coherently strained Al₀.₂₅Ga₀.₇₅N on GaN(0001), N atom (bonded to 3 Ga at 1.91 to 1.95 Å and 1 Al at 1.92 Å; 2.3 Å from the defect's centre; 6.1 Å into the Al0.25Ga0.75N from the interface at the Ga face (0001) of GaN) at interstitial H (charge -1; 4.8 Å into the Al0.25Ga0.75N from the interface at the Ga face (0001) of GaN) in a stack | PBEsol ΔSCF on HSE06 geometries (remark: atoms' shifts narrowly missed their lab check; one small model of the interface; the alloy is an ordered stand-in; includes this model's interface dipole) | core-level N 1s binding-energy shift (relative to the mean line inside the GaN without the defect) -0.60 eV | initial-state part of the N 1s shift (relative to the mean line inside the GaN without the defect) -0.70 eV | final-state (screening) part of the N 1s shift (relative to the mean line inside the GaN without the defect) 0.10 eV
bare monoclinic HfO2(-111), N atom (in C2H6N; bonded to 2 C, and to Hf of the surface) of the adsorbed product of the step Zr(NMe2)4 → Zr(NMe2)3* + NMe2*, coverage 0.76 per nm² | HSE06 ΔSCF on r²SCAN+rVV10 geometries (remark: not checked against measurements; the product may have lower forms) | core-level N 1s binding-energy shift (relative to N bonded to 2 C and Zr in gaseous Zr(NMe2)4) -0.80 eV